First-principles data

CCSD(T)//ωB97X-D3(BJ) gives the gas-phase dissociative electron attachment e⁻ + Mo(CO)3 → Mo(CO)2⁻ + CO (remark: not checked against measurements) a thermochemical reaction threshold ΔE(0 K) of 1.10 eV.
HSE06 on r2SCAN+rVV10 geometries predicts that bulk tetragonal (P4mm) BaTiO3 (at -1% biaxial strain in its (001) plane) (remark: not checked against measurements) has a calculated band gap of 3.37 eV.
HSE06 gives F on O's site in amorphous InGaZnO4 (at an O site originally bonded to Ga at 1.84 Å, Ga at 1.88 Å, Zn at 2.03 Å, Fermi level at the conduction band minimum, against ½F2 and ½O2) (remark: a learned potential made the glass; not checked against measurements; one site in one model) a defect formation energy E^f[X^q] for q = +1 of -0.46 eV.
r2SCAN on r2SCAN+rVV10 geometries gives an unsupported 6-cation-layer (010) slab cleaved from ferroelectric o-Hf0.5Zr0.5O2 (Pca21) (polar axis c, Hf and Zr in alternate planes, at +1.5% biaxial strain, bare) (remark: not checked against measurements) an energy of the equally strained parent crystal relative to the unstrained bulk monoclinic (P21/c) phase of 66.6 meV per cation.